Compound & Case & Theory & Proportion of the vibrational mode's kinetic energy localised on one carbon atom 1.52 Å from the defect's carbon & Mode kinetic energy fraction on the larger contributor of 2 nearby Si atoms & Normalised kinetic energy distribution (KED) weight of the Si atom contributing less to the mode out of 2 nearby \\
\hline
4H-carborundum & boron-for-silicon substitution paired with a carbon self-interstitial (B$_\text{Si}$–C$_\text{i}$), 4H polytype, charge 0, Cs symmetry, local vibrational mode: the 5th highest of 5, mostly of atoms other than the defect's C and B, in a phonon gap & r2SCAN & 0.69 & 0.06 & 0.06 \\